Calculated properties

DFT (PBEsol) gives hexagonal AsC₄HfTa₂Ti₂ (P6₃/mmc, #194) (rich: C) a surface energy of the lowest termination of the easiest face at the C-rich limit of 1.02 J/m² and a work function of the lowest termination of the easiest face at the C-rich limit of 5.35 eV.